[OFR2] Mg3AlGaO6 [R3m]: formation energy = -2.53 eV/atom
[PBEsol] LiNbIrGa [F-43m] (remark: doubtful): static dielectric constant = 37.2
[mBEEF] Sc2AsSe [C2/m]: density of states within about 0.4 eV of the Fermi level = 0.436 states/eV per atom
[r2SCAN+rVV10] AuCu6Ge [P-6m2]: density of states within about 0.2 eV of the Fermi level = 0.314 states/eV per atom